Simulation summary

compound; space group; system; theory; remark; result; experimental value
manganese silicide MnSi2; I4/mcm; (101) facet, 9.0 Å thick; PW91; doubtful: it includes the strain energy of another functional's geometry; E_surf 1.63 J/m2; -
MoPt2 intermetallic; Immm; -; PBEsol; -; "density of electronic states g(E) within roughly 0.2 eV on either side of the Fermi level 0.595 states/eV per atom; average Fermi velocity 5.471 10⁵ m/s"; -
hexagonal BaCl2; -; (10-10) facet, 13.9 Å thick; HSE06@PBE; -; computed lowest direct bandgap 6.060 eV; -
Al; -; (311) slab, roughly 11 angstroms thick; PBEsol; -; density of electronic states g(E) within roughly 0.2 eV on either side of the Fermi level 0.426 states/eV per atom; -
palladium nickel germanide PdNiGe; Pmn21; neutral germanium-on-palladium antisite (site 1 of 2), 24-atom cell, μi = μi(pure element); r2SCAN; doubtful: it includes the strain energy of another functional's geometry; E_f 2.15 eV; -
WMo3N4; P-3m1; neutral N vacancy (next to 3 Mo and 3 W), 32-atom cell, from the pure elements; PBE; -; E_f 1.02 eV; -
tungsten molybdenum selenide WMoSe4; C2/m; -; LDA; -; formation energy -0.61 eV atom⁻¹; -
TiFe intermetallic; -; (110) slab, roughly 12 angstroms thick; WC; -; density of electronic states g(E) within roughly 0.2 eV on either side of the Fermi level 0.691 states/eV per atom; -
titanium silicide TiSi; Cmmm; (010) facet, 8.1 Å thick; PBE; doubtful: it includes the strain energy of another functional's geometry; E_surf 1.15 J/m2; -
Li2TaNbO6; R3; Zr substituting for Nb, 1 in 4; PBE; -; ΔE_sub 0.87 eV; -
Bi2O2Te; I4/mmm; (101) facet, 7.6 Å thick; PBE; -; computed band gap Eg 0.99 eV; -
GeMoSi; I4mm; rhenium incorporated on the molybdenum sublattice, 1 out of 9; PBE; doubtful: it includes the strain energy of another functional's geometry; ΔE_sub 0.66 eV; -
moissanite-6H (CSi); -; phosphorus incorporated on the silicon sublattice (site 2 of 3), 1 out of 24; vdW-DF2; doubtful; "cell spin magnetic moment 0.329 Bohr magnetons; largest atomic spin magnetic moment 0.047 Bohr magnetons"; -
SSeSn; Cm; 2D sheet, 1-layer-thick film; vdW-DF; doubtful; electron effective mass 0.36 m₀; -
ZrTaC2; P4/mmm; -; PBE; -; V/N 12.0 Å^3/atom; -
GaIn2S3Se; P3m1; 2D sheet, 2-layer; rev-vdW-DF2; -; density of electronic states g(E) within roughly 0.2 eV on either side of the Fermi level 0.428 states/eV per atom; -
vanadium tungsten nitride VWN2; Imm2; -; r2SCAN; -; "density of electronic states g(E) within roughly 0.2 eV on either side of the Fermi level 0.510 states/eV per atom; average Fermi velocity 3.963 10⁵ m/s"; -
rutile MoO2; -; (001) facet, 4.7 Å thick; RPBE; doubtful: it includes the strain energy of another functional's geometry; E_surf 1.19 J/m2; -
Fe2PBr; P4mm; sheet, 3 layers; PBE+rVV10L; -; magnetic moment per atom 1.15 Bohr magnetons per atom; -
AlAsGa3P3; Cm; (010) facet, 9.8 Å thick; PBE; -; E_surf 0.72 J/m2; -
Sb2Se3; Pnma; 2D sheet, 1-layer-thick film; LDA; -; conduction band minimum below the vacuum level 4.56 eV; Sb2Se3 (Pnma): electron affinity = 4.15 eV
WCrSi4; C2/m; -; r2SCAN+rVV10; -; V/N 12.5 Å^3/atom; -
V2N; I41/amd; (110) surface, 5.6 Å film; PBE; -; work function Φ 3.59 eV; -
HfZrO4; I41/a; -; PBE; -; computed band gap Eg 4.31 eV; -